First-principles data

an extra Ni atom in amorphous Ta3N5, charge 0, mean over cells' lowest sites by DD-PBE0 on r2SCAN geometries (remark: not checked against measurements; a learned potential made the glass; charge or spin leaves the guest in some cells; an electronic state is unsure) → incorporation energy relative to an isolated Ni atom -4.12 eV
zinc-blende GaP in F-43m, Be on Ga's site by DD-RSH-CAM + a hydrogenic model with r2SCAN's band mass (remark: this method missed its lab check) → (0/−) CTL above the VBM 0.06 eV, (0/−) CTL below the CBM 2.25 eV; vs expt.: GaP (zincblende, F-43m): defect level above the valence band 0.0566 eV (for Be, shallow acceptor, Ga site), defect level above the valence band 0.0566 eV (for Be, acceptor, Ga site)
Ga₇AlAs₈ in F4̄3m, cubic, Mo substitutional on Al (MoAl), atomically ordered alloy by r2SCAN (remark: the spin is unsure) → number of unpaired electrons in the +1 charge state 2, number of unpaired electrons in the -1 charge state 0.0, local magnetic moment on the Mo atom in charge state +1, within its PAW sphere 1.69 μB
amorphous In-Zn oxide (In:Zn = 2:1), In atom (bonded to 5 O; 3.73 Å from the defect) at interstitial H (charge +1; as a hydroxyl; nearest metals Zn at 2.4 Å, Zn at 2.5 Å, In at 2.6 Å, Zn at 2.6 Å and Zn at 3.0 Å) by r2SCAN (remark: such values missed their lab check, which had only other elements; a learned potential made the glass) → C_Q (e²qQ/h) of ¹¹⁵In 294 MHz, quadrupolar asymmetry 0.79